## AlGa2P2As (Imm2), +1% biaxial strain parallel to (010)
r2SCAN results
remark: without LO-TO splitting
highest Γ-point phonon frequency: 429 cm-1